First-principles data

Task: estimate the rVV10 result for tetragonal Zr4Ta4AgAu3 (space group I4mm) (remark: doubtful: it includes the strain energy of another functional's geometry).
Answer: mixing enthalpy with respect to P4/nmm ZrTaAg and P4/nmm ZrTaAu -3.373 meV atom⁻¹